Simulation summary

[r²SCAN+rVV10] RuReSiO₈ (C222₁): magnetic moment = 0.00 μB/atom
[r²SCAN+rVV10] CsRbSiTe₃ (C2/m): magnetic moment = 0.00 μB/atom
[r²SCAN+U] Ni₇CrNb₁₆O₄₈ (nickel chromium niobium oxide) (C2) (remark: the magnetic order is undecided): magnetic moment = 0.14 μB/atom
[DFT-r2SCAN] Mg3Pd (P63/mmc): magnetic moment = 0.00 μB/atom
[DFT-r2SCAN] NaZr₂Nb₂Ge₂O (P4/nmm): magnetic moment = 0.00 μB/atom
[DFT-r2SCAN] YAuO₂ (yttrium gold oxide) (P6₃/mmc): magnetic moment = 0.00 μB/atom
[DFT-r2SCAN] Ga₂SiO₅ (Pnnm): magnetic moment = 0.00 μB/atom
[r²SCAN+rVV10] CaThTe₂ (calcium thorium telluride) (P4/mmm): magnetic moment = 0.00 μB/atom
[r²SCAN+rVV10] NiTiF₈ (nickel titanium fluoride) (P4̄2₁m): magnetic moment = 0.00 μB/atom
[DFT-r2SCAN] NiGe2O6 (Pnnm): magnetic moment = 0.00 μB/atom
[DFT-r2SCAN] TlGaThSe₄ (thallium gallium thorium selenide) (P4/nbm): magnetic moment = 0.00 μB/atom
[DFT-r2SCAN] ZrNbC2 (P63/mmc): magnetic moment = 0.00 μB/atom
[DFT-r2SCAN] CsRbLa₂Th₂Ti₂O₁₂ (Pmma): magnetic moment = 0.00 μB/atom
[DFT (LDA)] intermetallic Mg₅Ag₉ (Cm): magnetic moment = 0.00 μB/atom
[DFT-r2SCAN] Sr2LaV2O7 (C2/m): magnetic moment = 0.00 μB/atom
[r²SCAN+rVV10] Cs4HfIn4SiP8 (I222): magnetic moment = 0.00 μB/atom
[DFT-r2SCAN] InAlO3 (Pna21): magnetic moment = 0.00 μB/atom
[DFT-r2SCAN] intermetallic LiCuAl (P3̄m1): magnetic moment = 0.00 μB/atom
[DFT-r2SCAN] In₃₁Bi₂₉O (indium bismuth oxide) (Cm): magnetic moment = 0.00 μB/atom
[SCAN] Ba4Ru6O19 (I23): magnetic moment = 0.00 μB/atom
[r²SCAN+rVV10] RuOsTe4 (P21/c): magnetic moment = 0.00 μB/atom
[r²SCAN+rVV10] Nb₁₇Se₃S₄ (P4mm): magnetic moment = 0.00 μB/atom
[DFT-r2SCAN] AlTaO4 (I-4m2): magnetic moment = 0.00 μB/atom
[r²SCAN+rVV10] CdInP2 (P-4m2): magnetic moment = 0.00 μB/atom